rhombohedral LaYGeSe(11-20) surface (No. 160), 8.4 Å film; r²SCAN+SOC; electron affinity: 3.4 eV
BaMgO2 (Pnma), (001) surface, 6.0 Å film; vdW-DF; electron affinity: 1.7 eV
Cs2HOCl, (010) thin film, about 9 Å thick (on the ordered crystal's own axes), with Tl for the outermost Cs; HISS; electron affinity: 0.8 eV
monoclinic InSbS (No. 12), freestanding sheet, 1 layer; r²SCAN+D3(BJ); electron affinity: 3.4 eV
Cd3Hg2STe4 (R3m), (11-20) surface, 4.5 Å film; r²SCAN; electron affinity: 3.5 eV
rhombohedral thallous oxide (No. 166), freestanding sheet, 1 layer; rev-vdW-DF2; electron affinity: 4.0 eV
monoclinic potassium thallium sulfide (KTlS) (No. 11), (100) surface plane, 22.2 Å film; r²SCAN+SOC; electron affinity: 1.7 eV
SrCu2SiS4 (I-42m), (100) surface, 9.2 Å film; SG4; electron affinity: 3.3 eV
Sb6SeTe8, freestanding sheet; r²SCAN; electron affinity: 4.3 eV
monoclinic calcium lanthanum zirconium oxide (CaLa2ZrO6) (No. 14), (010) surface plane, 6.0 Å film; r²SCAN+D3(BJ)-ATM; electron affinity: 1.7 eV
monoclinic RhClI2 (No. 12), freestanding sheet, 2 layers; HSE06+D3; electron affinity: 4.2 eV
trigonal CdHgSSe(11-20) surface (No. 156), 6.4 Å film; GGA-PBEsol; electron affinity: 4.3 eV
Sc2InN3 (Pmmn), (010) surface, 9.1 Å film; r²SCAN; electron affinity: 2.6 eV
monoclinic sodium aluminum selenide (NaAlSe2) (No. 15), (010) surface plane, 4.4 Å film; r²SCAN; electron affinity: 2.4 eV
monoclinic titanium tin platinum sulfide (TiSnPtS6) (No. 8), freestanding sheet, 1 layer; r²SCAN+rVV10; electron affinity: 5.3 eV
Sc2Bi2Sb2Te9 (Cm), sheet, 2 layers; r²SCAN+rVV10; electron affinity: 4.2 eV
rhombohedral rubidium lithium indium chloride (RbLi2InCl6) (No. 148), (11-20) surface plane, 6.4 Å film; vdW-DF-C09; electron affinity: 3.8 eV
scheelite-type YVO4 (I41/a), (101) surface, 9.1 Å film; N12; electron affinity: 2.9 eV
orthorhombic ZnInNO(010) surface (No. 26), 17.4 Å film; HISS+SOC; electron affinity: 4.9 eV
monoclinic InGa3N3As(010) surface (No. 8), 8.7 Å film; r²SCAN+D4; electron affinity: 4.5 eV
wolframite-type indium tantalate(001) surface, 10.3 Å film; GGA-PBEsol; electron affinity: 4.0 eV
hexagonal lutetium scandate(11-20) surface (No. 194), 7.0 Å film; vdW-DF-cx; electron affinity: 1.7 eV
tetragonal RaAgSF(100) surface (No. 129), 6.4 Å film; TASK; electron affinity: 0.9 eV
monoclinic Mo2SeTe3 (No. 12), freestanding sheet, 2 layers; HSE12; electron affinity: 3.9 eV